First-principles data

[DFT (PBEsol)] Cu (copper) (space group Fm-3m), atomic F adsorbate on the (111)-oriented surface, F adsorbed at the close-packed B step (triangular microfacet) of unreconstructed stepped (332) with 11.7 Å wide terraces, coordinated to 1 edge Cu, one adsorbate every 7.6 Å along the step (remark: not checked against measurements; on a coarse k-mesh; may be a saddle): energy above its best site at the step = 0.51 eV
[DFT (PBEsol)] Ru (ruthenium) (space group P63/mmc), atomic O adsorbate on the (0001)-oriented surface, unreconstructed, with the B step (close-packed, with a triangular microfacet), on the vicinal (01-19) surface with terraces 10.5 Å wide on average, between A and B steps in turn, one O per 8.1 Å of step, with O at the step, in an hcp hollow, bonded to 2 Ru of the terrace and 1 Ru of the step's edge (remark: not checked against measurements; on a coarse k-mesh; may be a saddle): energy above its best site at the step = 0.43 eV
[DFT (PBEsol)] Pt (space group Fm-3m), adsorbed atomic H on the (111) surface, unreconstructed, with the A step (close-packed, with a square microfacet), on the vicinal (557) surface with terraces 13.6 Å wide, one H per 8.3 Å of step, with H at the step, bonded to 1 Pt of the step's edge (remark: not checked against measurements; on a coarse k-mesh; may be a saddle): energy above its best site at the step = 0.19 eV